DFT results

| compound | case | theory | remark | Co 2p3/2 binding energy (referenced to the Fermi level, calibrated to one measured line) [eV] |
|---|---|---|---|---|
| pristine cobalt (0001) substrate | surface Co atom (bonded to H and 9 Co, and to Si of the adsorbate; 0.1 Å above the adsorbate-free surface's top heavy atom) beside reacted SiHMe3 (split into C3H9Si (on Co) and H (on Co)), coverage 1.19 × 10¹⁴ cm⁻² | r2SCAN ΔSCF on r2SCAN+rVV10 geometries | its lab check passed, but had no case like this; its calibration, in a metal, may not carry over; other products may be lower; about the mean of a spin-split line | 778.32 |
| CoSi$_2$(111) without adsorbates, its outer trilayer consisting of one Co plane between two Si planes | Co atom (in C4CoO4; bonded to 4 C, and to Si of the surface; Co-C 1.75 to 2.02 Å, Co-surface Si 2.28 Å) of reacted Co2(CO)8 (split into 2 × C4CoO4 (on Co and Si)), coverage 0.91 × 10¹⁴ cm⁻² | RPBE ΔSCF on r2SCAN+rVV10 geometries | its lab check passed, but had no case like this; its calibration, in a metal, may not carry over; other products may be lower; less sure for a transition metal in a compound | 779.70 |